DFT results

- KCuBrI in R3m, at 1.5 GPa: DFT (PBE) calculated lowest direct bandgap 1.587 eV
- monoclinic PtPd₂NiSi₄ (platinum palladium nickel silicide) in Pm: r2SCAN+rVV10 near-Fermi-level density of states (DOS, window half-width ≈ 0.2 eV) 0.244 states/eV per atom
- hexagonal Mn-Ir compound Mn₃Ir in P6₃/mmc, -2.25% uniaxial strain along [1-100]: DFT (PBE) average strain perpendicular to the loading direction 0.647 %
- trigonal MoS₂Te₂W in P3m1, -0.75% biaxial strain in the (0001) plane: PBE0@PBE calculated energy band gap 1.16 eV